First-principles data

Task: estimate the DD-PBE0 on HSE06 geometries result for a nearest-neighbor Al(Ga)–Zn(Ga) pair in IGZO (No. 10) (Ga/Zn order: rows, defect charge: 0, electron spin S: 1/2, approx. point group: Cs).
Answer: spin population summed over all Al atoms -0.01 electrons, spin population summed over all Ga atoms 0.00 electrons, spin population summed over all In atoms 0.00 electrons, spin population summed over all O atoms 1.01 electrons and spin population summed over all Zn atoms 0.01 electrons

Task: estimate the transition-state theory on ωB97M-V//r²SCAN+rVV10 result for the reaction HCOOH → O2CH* + H* (by O-H scission) on amorphous Al2O3 with 7.2×10¹⁴ OH/cm² (in-plane cell area 1.11 nm², pressure of the gas 10 Pa) (remark: r2SCAN+rVV10 missed its lab check on sticking probabilities; includes a surface proton's move; one patch of a glass that a learned potential made; the product can fall back, so it assumes a further step that takes 1 s; the slab has a lower form; with estimated vibrations).
Answer: common logarithm of the net per-site reaction rate in s⁻¹ at 150 °C, competition from other reactions ignored 2.3, common logarithm of the net per-site reaction rate in s⁻¹ at 250 °C, competition from other reactions ignored 0.1, common logarithm of the net per-site reaction rate in s⁻¹ at 350 °C, competition from other reactions ignored -2.1 and common logarithm of the net per-site reaction rate in s⁻¹ at 450 °C, competition from other reactions ignored -3.7

Task: estimate the LAK on r²SCAN geometries result for an O atom (bonded to 4 In; 3.58 Å from the defect) at an O vacancy holding one H (charge +1; as H on metal; the missing O was bonded to 3 In; nearest metals In at 2.0 Å, In at 2.1 Å, In at 2.8 Å, In at 3.3 Å and In at 3.7 Å) in amorphous indium-zinc oxide (2:1 In:Zn) (remark: such values missed their lab check; a learned potential made the glass).
Answer: ¹⁷O QCC (C_Q) -2.36 MHz

Q: What does HSE06-D3(BJ)//r²SCAN+rVV10 give for a chlorinated (-111)-oriented slab of monoclinic HfO2 with 9.2 × 10¹⁴ chlorine atoms per cm² (1.31 nm² slab cell) (remark: includes the strain of a crowded layer)?
A: The valence band maximum of the slab relative to vacuum is -8.45 eV and the lowest empty electronic level of the slab, measured from vacuum is -3.81 eV.

Task: estimate the ωB97M-V/C-PCM//B3LYP-D4 result for the aqueous oxidation of the Si-C bond of Si(OSiH3)3-CH3 (a cluster model of a low-k organosilicate) by peracetic acid (3 further explicit waters, etchant at 1 mol/L, multistep oxidation) (remark: this method missed its lab check; the change with temperature is unreliable; probably too high, as this functional overestimates saddles with a long O-O bond).
Answer: log10 of the pseudo-first-order Eyring rate constant per bond in s⁻¹ at 80 °C and 1 mol/L etchant -15.7

Task: estimate the optB88-vdW//rev-vdW-DF2 result for the reaction Rh(EtCp)(cod)* + O* → Rh(cyclo[C(CHCH3)CHCHCHCH])(cod)* + OH* on Rh(111) (cod: 1,5-cyclooctadiene) (remark: this method puts whole depositions too far uphill).
Answer: surface reaction energy ΔE, each adsorbate in its own cell -1.52 eV

Q: What does a collision-limit estimate on PBE0-D3(BJ) give for the gas-phase reaction YCp2(NHtBu) → YCp2 + NHtBu (remark: not checked against measurements)?
A: The upper bound on log10(k∞/s⁻¹) at 200 °C is -20.7, the upper bound on log10(k∞/s⁻¹) at 300 °C is -13.5 and the upper bound on log10(k∞/s⁻¹) at 400 °C is -8.5.

Task: estimate the harmonic transition-state theory on rev-vdW-DF2 result for the reaction PF2* → PF* + F* on Al/Ni-terminated NiAl(110) (remark: this method missed its lab check on barriers).
Answer: base-10 logarithm of the forward reaction rate constant in s⁻¹ at 200 °C 11.5, base-10 logarithm of the forward reaction rate constant in s⁻¹ at 300 °C 11.6, base-10 logarithm of the forward reaction rate constant in s⁻¹ at 400 °C 11.7 and lg(k_rev/s⁻¹) at 300 °C, site-normalised, unit coverages 4.2

Task: estimate the LAK on r²SCAN geometries result for an O atom (bonded to 3 In and 1 Zn; 2.48 Å from the defect) at interstitial H (charge +1; as a hydroxyl; nearest metals In at 2.5 Å, In at 2.7 Å, In at 2.7 Å, In at 2.7 Å and Zn at 2.7 Å) in amorphous In-Ga-Zn oxide (In:Ga:Zn = 2:2:1) (remark: such values missed their lab check; a learned potential made the glass; includes a lasting rearrangement of the glass).
Answer: ¹⁷O QCC (C_Q) 1.28 MHz

Task: estimate the PBEsol ΔSCF on r²SCAN+rVV10 geometries result for a surface Ru atom (bonded to 6 Al and 4 Ru, and to N of the adsorbate; 0.2 Å above the adsorbate-free surface's top heavy atom) beside intact adsorbed HNEtMe on bare RuAl(110) (coverage 1.00 per nm²) (remark: its lab check passed, but had no case like this; its calibration, in a metal, may not carry over).
Answer: EB(Ru 3d5/2) (EF = 0, calibrated to one experimental line) 278.88 eV

Q: What does transition-state theory on rev-vdW-DF2//r²SCAN+rVV10 give for the reaction AlEt3 → C6H14Al* + H* (by C-H scission; AlEt3 = triethylaluminium) at a full inhibitor layer of butanethiol (bound by BuSH → C4H9S* + ½ H2; 5.9 per nm²) on bare Mo(110) (1.54 nm² cell, gas at 10 Pa) (remark: not checked against measurements; a structure isn't fully relaxed; from a constrained structure, not a true saddle; the inhibitors move aside, over an unknown barrier; with estimated vibrations)?
A: The Arrhenius Ea of the reaction from the adsorbed state at 250 °C is 3.07 eV, the log10 of the forward rate constant from the adsorbed state (s⁻¹) at 250 °C is -18.9 and the log10 of the reactive uptake coefficient at 250 °C is -32.8.

Task: estimate the ωB97M-V//ωB97X-D3(BJ) result for gaseous FeBr(CO)2 (name: bromodicarbonyliron) (remark: not checked against measurements; a ground state's spin is unsure; spin-contaminated).
Answer: vertical EA 1.43 eV

Q: What does DFT (r2SCAN) give for an O atom (bonded to 1 In and 2 Ga; 3.21 Å from the defect) at interstitial H (charge +1; as a hydroxyl; nearest metals Ga at 2.5 Å, Zn at 2.6 Å, In at 2.7 Å, Zn at 2.8 Å and In at 3.0 Å) in amorphous phase of In-Ga-Zn-O with 2:1:1 cation stoichiometry (remark: not checked against measurements; a learned potential made the glass; includes a lasting rearrangement of the glass; without the cell's charged background, about 0.2 eV higher per unit of positive charge; with the core hole its sign may differ)?
A: The O 1s binding energy shift without final-state effects, relative to the O average in the defect-free film is 0.48 eV and the initial-state O 1s core-level binding energy shift relative to the same atom in the defect-free structure is 0.31 eV.

Q: What does B3LYP-D4/C-PCM with 12 explicit outer waters give for aqueous C3H10N2 (singlet; ligand, in any protonation state: 1,3-diaminopropane)?
A: The mean count of donated hydrogen bonds to outer-sphere water is 0.3 and the average hydrogen-bond number ⟨NHB⟩ (donor: outer waters, acceptor: solute) is 2.

Task: estimate the r²SCAN on r²SCAN+rVV10 geometries result for the reaction Ta-O + H2O → Ta-OH + H-O of one molecule with one Ta-O bond in a-Ta2O5 (min. found across such bonds) (remark: the same calculation in r2SCAN+rVV10 missed its lab check on reaction energies; a learned potential made the glass; the search is unsure in glasses with a metal; the attacked bond doesn't fully break).
Answer: ΔE_rxn (vs. free molecule + empty glass, negative = favourable) -1.09 eV

Q: What does PBEsol on r²SCAN geometries give for glide on (10-11) with slip vector 1/3[-12-10] in zirconium (No. 194) (remark: not checked against measurements)?
A: The unstable stacking-fault energy, relaxed only along the normal is 638 mJ/m².

Q: What does DFT (r2SCAN) give for vacancy-compensated layered hexagonal AlN (buckling fixed at zero, 12.5 cation% Be, 4.17% of N sites vacant) (no applied stress, one SQS realization with cell contents Al42Be6N46) (remark: not checked against measurements)?
A: The energy above the wurtzite phase is 213.9 meV per formula unit.

Q: What does transition-state theory on rev-vdW-DF2//r²SCAN+rVV10 (no better than guessing on published processes) give for the initial uptake of tricarbonyl(1,3-cyclohexadiene)ruthenium after the inhibitor bis(dimethylamino)dimethylsilane (100 Pa; a layer with a one-molecule gap in each cell wherever it stays) on bare TiN(100) versus amorphous SiO2 with 4.1 OH per nm² (precursor at 10 Pa) (remark: this method missed its lab check on sticking probabilities; first steps on ideal surfaces, not a film's selectivity; one patch of a glass that a learned potential made; the limits are for a further step that takes 1 s or no time; the slab has a lower form; this approach missed its lab check on selectivity; uptake on SiO2 may be too high; uptake on TiN(100) is rough)?
A: The lower bound on log₁₀(r_TiN(100)/r_SiO2) at 150 °C is 8.9, the lower bound on log₁₀(r_TiN(100)/r_SiO2) at 250 °C is 8.1, the upper bound of the log10 uptake-rate ratio of TiN(100) to SiO2 at 150 °C is 15.4 and the upper bound of the log10 uptake-rate ratio of TiN(100) to SiO2 at 250 °C is 11.9.

Task: estimate the ωB97M-V/SMD//B3LYP-D4 result for neutral aqueous hydrolysis of Si(NH2)3–CH2SiH3 (a cluster mimicking SiCN) at the Si–C bond (+3 explicit H2O, pure H2O, associative) (remark: this method missed its lab check; the change with temperature is unreliable; probably overstates the barrier, as another protonated group would leave first).
Answer: Gibbs free energy barrier at 80 °C (largest rise from the reactants or any preceding minimum, including off-path minima) 133.2 kJ mol⁻¹, log10 of the Eyring rate constant per bond (s⁻¹) in pure water at 80 °C -6.8, Gibbs free energy barrier at 160 °C (largest rise from the reactants or any preceding minimum, including off-path minima) 136.2 kJ mol⁻¹ and log10 of the Eyring rate constant per bond (s⁻¹) in pure water at 160 °C -3.5

Task: estimate the ωB97M-V/SMD//B3LYP-D4 result for the first transition state in the aqueous cleavage of the Si-N bond of Si(NHSiH3)3-NH2 (a cluster model of silicon nitride) by water (helped by NH3) (3 further explicit waters, etchant at 1 mol/L, associative path; at this point: Si-O forms and H transfer).
Answer: WBI(Si–N_leaving) 0.74, IAO charge on the central Si atom 1.68 e, q_IAO(leaving N) -0.98 e and Si-O Wiberg bond order (forming bond) 0.32

Task: estimate the ωB97M-V//ωB97X-D3(BJ) result for the gas-phase dissociation Hf(MeCp)2Me(OMe)⁻ → Hf(MeCp)Me(OMe) + MeCp⁻ (remark: not checked against measurements; more diffuse functions might bind the anion more; the ion is at best metastable).
Answer: dissociation energy at 0 K 2.17 eV

Q: What does transition-state theory on r²SCAN+rVV10 give for a single Cu adatom on a pseudomorphic Cu overlayer one atomic layer thick on Ta(110) (remark: not checked against measurements; the search for paths was incomplete; the adatom is metastable, as it's lower once it enters or rearranges the surface; a saddle lies slightly off the traced path; the adatom is partly embedded, or the surface buckles under it; the added element's arrangement is assumed; the prefactor is assumed, and may be tenfold off)?
A: The single-path hopping rate in the most favorable direction at 25 °C is 1e+11 s⁻¹ and the single-path hopping rate in the most favorable direction at 100 °C is 3e+11 s⁻¹.

Q: What does hybrid DFT (HSE06) give for the point defect Ta(Si) in beta-silicon nitride (No. 176) (most stable configuration of each charge state) (remark: the supercell may bias an open shell's anisotropy; not checked against measurements)?
A: The (+1/0) charge transition level above the VBM at -1.5% hydrostatic volume change is 3.112 eV, the (+1/0) charge transition level above the VBM at +1.5% hydrostatic volume change is 3.053 eV, the Fermi level above EV at which the stable charge state changes between +1 and 0, with -2% biaxial strain in the (001) plane is 3.088 eV, the Fermi level above EV at which the stable charge state changes between +1 and 0, with +2% biaxial strain in the (001) plane is 3.104 eV, the Fermi level above EV at which the stable charge state changes between +1 and 0, for the lowest-energy defect orientation at -1% strain under uniaxial stress along [100] is 3.054 eV and the Fermi level above EV at which the stable charge state changes between +1 and 0, for the lowest-energy defect orientation at +1% strain under uniaxial stress along [100] is 3.065 eV.

Q: What does rev-vdW-DF2 give for an ordered monolayer of the carboxylic acid C13H23F3O2 (R-COOH → RCOO* + H*, R = 12,12,12-trifluorododecyl, H* on a surface anion) on bare Cu2O(111) (2.15 molecules per nm², 2 per cell) (remark: a non-stoichiometric surface may be more stable; protons moved, so the layer isn't quite the equation's product; includes a rearrangement of the surface)?
A: The number of gauche defects in the tails is 0 per cell, the average number of bonds between adsorbate and surface, Nb is 1 per molecule and the bond length ⟨r(O_mol–Cu_surf)⟩ is 1.87 angstrom.